C12H28B10Si2 (C2/m) by r2SCAN+rVV10 → average electron effective mass 4.10 m0
TaNbSn (I4mm) by r²SCAN → imaginary part of the interband dielectric function at 3 eV 17, imaginary part of the interband dielectric function at 5 eV 15
Cu$_{6}$MnWSe$_{8}$ (P-4m2) by r²SCAN → K$_{0}$ 37 GPa
Sc2HfZn3 (P4/mmm) by r²SCAN → absorption cross section per unit volume of a small sphere in water from 400 to 700 nm 16 μm²/μm³, absorption cross section per unit volume of a small sphere in water from 700 to 1350 nm 5.1 μm²/μm³
Ni$_{3}$RhSi$_{4}$ (Pm) by r²SCAN → number of 3d electrons per nickel atom in filled states 8.9, normalized first moment of the occupied Ni 3d projected density of states about E$_{F}$ -2.87 eV, number of 4d electrons per rhodium atom in filled states 8.4, normalized first moment of the occupied Rh 4d projected density of states about E$_{F}$ -3.75 eV, number of 3p electrons per silicon atom in filled states 2.8, normalized first moment of the occupied Si 3p projected density of states about E$_{F}$ -4.58 eV
ZrCo$_{2}$Ge$_{2}$ (I4/mmm) by r²SCAN → free-carrier plasma energy without interband screening 3.49 eV, energy of the lowest-lying plasmon 18.55 eV, solar absorptance α$_{s}$ (opaque) 48 %, VLT (10 nm film) 29 %, mean imaginary dielectric constant ε₂ due to interband transitions at wavelengths of 800 to 2500 nm 31
Cu$_{3}$In$_{3}$SiSe$_{8}$ (P-4) by HSE06 → calculated band gap E$_{g}$ 1.4 eV
HfNbO4 (P21/c) by r²SCAN → number of 5d electrons per hafnium atom in filled states 1.6, normalized first moment of the occupied Hf 5d projected density of states about E$_{F}$ -6.38 eV, number of 4d electrons per niobium atom in filled states 2.8, normalized first moment of the occupied Nb 4d projected density of states about E$_{F}$ -4.98 eV, number of 2p electrons per oxygen atom in filled states 4.9, normalized first moment of the occupied O 2p projected density of states about E$_{F}$ -5.48 eV
Pd2AuSb (P4/mmm) by r²SCAN → ρλ along the worst axis 13.0 ×10⁻¹⁶ Ω m²
Ca2YNbO6 (P21/c) by r2SCAN shifted to the HSE06 gap → long-wavelength refractive index 2.01, electronic dielectric constant 4.06, refractive index at 589 nm 2.06, birefringence in the long-wavelength limit 0.021, refractive-index anisotropy at 589 nm 0.023, constringence 32
Sc$_{4}$C$_{2}$S (Cmcm) by r²SCAN → PDOS(E$_{F}$) of scandium 3d orbitals per eV per atom of Sc 0.55, PDOS(E$_{F}$) of carbon 2p orbitals per eV per atom of C 0.047, PDOS(E$_{F}$) of sulfur 3p orbitals per eV per atom of S 0.017
Ag$_{6}$Ga$_{5}$Al (C2/m) by r²SCAN → shortest Ag–Al distance 2.76 Å, shortest Ag–Ga distance 2.77 Å
Ag$_{2}$PbFeF$_{8}$ (P2/m) by r2SCAN+U → hole effective mass m$_{h}$* at 17° to the [101] axis 3.5 m0, hole effective mass along b 8.2 m0, effective mass of holes at 20° to the a-axis 22 m0
RhIr$_{2}$Al$_{8}$ (Immm) by r²SCAN → imaginary part of the interband dielectric function at 3 eV 16, imaginary part of the interband dielectric function at 5 eV 12
NiGe$_{4}$ (P4/mmm) by r2SCAN+rVV10 → shortest Ni–Ge distance 2.45 Å
Zr$_{4}$In$_{2}$CP (P-3m1) by r²SCAN → K$_{0}$ 114 GPa
NaCa$_{2}$GaCl$_{6}$ (R3) by r2SCAN+rVV10 → enthalpy of formation -2.2 eV/atom
PdCuAg$_{4}$ (C2/m) by r²SCAN → 44 component of the elastic stiffness tensor in Voigt notation 27.2 GPa, 55 component of the elastic stiffness tensor in Voigt notation 31.2 GPa, 66 component of the elastic stiffness tensor in Voigt notation 40.1 GPa, 15 component of the elastic stiffness tensor in Voigt notation 16.7 GPa, 25 component of the elastic stiffness tensor in Voigt notation -16.1 GPa, 35 component of the elastic stiffness tensor in Voigt notation 2.4 GPa
NiCuGaAl (F-43m) by r²SCAN → number of 4p electrons per gallium atom in filled states 2.6, normalized first moment of the occupied Ga 4p projected density of states about E$_{F}$ -4.68 eV, number of 3p electrons per aluminum atom in filled states 2.4, normalized first moment of the occupied Al 3p projected density of states about E$_{F}$ -4.89 eV
Th$_{3}$Pd$_{4}$ (R-3) by r²SCAN → absorption cross section per unit volume of a small sphere in water from 400 to 700 nm 18 μm²/μm³, absorption cross section per unit volume of a small sphere in water from 700 to 1350 nm 5.3 μm²/μm³
TaNb$_{2}$Rh$_{3}$ (P4/mmm) by r²SCAN → absorption cross section per unit volume of a small sphere in water from 400 to 700 nm 10 μm²/μm³, absorption cross section per unit volume of a small sphere in water from 700 to 1350 nm 5.3 μm²/μm³
Hg$_{2}$CdS$_{3}$ (Cmc2$_{1}$) by GW (G0W0 from r2SCAN) → calculated smallest valence-to-conduction band separation at the same k-point 0.93 eV, QP weight at the VBM 0.70, QP weight at the CBM 0.73, calculated E$_{g}$ (with SOC) 0.89 eV, calculated smallest same-k valence-to-conduction gap with SOC 0.89 eV
ErGa3 (Pm-3m) by r²SCAN → mean Er Bader volume 15.5 Å^3, mean Ga Bader volume 19.6 Å^3
TlCeP2S7 (P21/c) by HSE06 → calculated smallest valence-to-conduction band separation at the same k-point 3.34 eV
LaRu2Si (Cmcm) by r²SCAN → Ru–Ru nearest-neighbor distance 2.35 Å, shortest Ru–Si distance 2.40 Å, shortest La–Ru distance 3.10 Å
La$_{3}$Zn$_{8}$ (Immm) by r²SCAN → plasma frequency ω$_{p}$ 3.86 eV, root-mean-square Fermi velocity 4.05 ×10⁵ m/s, product of electrical resistivity ρ and carrier mean free path λ 14.3 ×10⁻¹⁶ Ω m², minimum unscreened plasma frequency 3.04 eV, maximum plasma energy ħω_p 4.46 eV, ρλ product along the best axis 10.0 ×10⁻¹⁶ Ω m²
HgTi(AsO4)2 (C2/m) by r2SCAN shifted to the HSE06 gap → direct absorption onset at α = 1 μm⁻¹ 4.70 eV, calculated E$_{onset}$ − E$_{g}$ 0.56 eV, direct absorption onset at α = 10 μm⁻¹ 5.01 eV, direct contribution to the absorption coefficient at 589 nm 0.00 per μm, ideal solar conversion efficiency of a 0.5 micron thick PV cell without phonon-assisted absorption 0.0 %
C$_{22}$H$_{10}$Cl$_{2}$F$_{2}$O$_{4}$ (P2$_{1}$/c) by r2SCAN+rVV10 → mean C Bader volume 9.4 Å^3, mean H Bader volume 6.0 Å^3, mean O Bader volume 16.2 Å^3, mean Cl Bader volume 30.1 Å^3, mean F Bader volume 16.3 Å^3
Mg$_{2}$Ir$_{5}$AlB$_{2}$ (P4/mbm) by r²SCAN → free-carrier plasma energy without interband screening 4.77 eV, solar absorptance α$_{s}$ (opaque) 45 %, VLT (10 nm film) 33 %, mean imaginary dielectric constant ε₂ due to interband transitions at wavelengths of 800 to 2500 nm 25
K$_{3}$Mg$_{2}$CoF$_{9}$ (P-3m1) by r2SCAN+U → magnitude of e²qQ/h at the Co site 98.7 MHz, highest-frequency Co NQR line 21.2 MHz
Na$_{2}$CuMnF$_{8}$ (Cmmm) by r2SCAN+U → magnitude of e²qQ/h at the Cu site 87.6 MHz, highest-frequency Cu NQR line 45.4 MHz, electric field gradient (EFG) V$_{zz}$ at manganese nuclei -2.49 ×10²¹ V/m², Mn-site field-gradient asymmetry parameter 0.46, magnitude of e²qQ/h at the Mn site 19.8 MHz, highest-frequency Mn NQR line 5.74 MHz
BaBiP (Cmcm) by r2SCAN+rVV10 → PDOS(E$_{F}$) of barium 5d orbitals per eV per atom of Ba 0.27, PDOS(E$_{F}$) of bismuth 6s orbitals per eV per atom of Bi 0.034, PDOS(E$_{F}$) of bismuth 6p orbitals per eV per atom of Bi 0.52, PDOS(E$_{F}$) of phosphorus 3p orbitals per eV per atom of P 0.33